Simulation summary

## PbGeSiN4 in Pm
PBE results
volume: 14 Å³ per atom

## Sr2HfTaO6 in I4/m
SevenNet-0 (machine-learned potential) results
volume: 14 Å³ per atom